Calculated properties

Ge, Zn interstitial defect (Znᵢ), charge-neutral | r²SCAN (remark: sensitive to a small gap between the defect's levels) | Zn–Ge stretching force constant for the 4 nearest Ge neighbors 3.3 eV/Å² | Zn–Ge stretching force constant for the 5th to 10th nearest Ge atoms 1.3 eV/Å²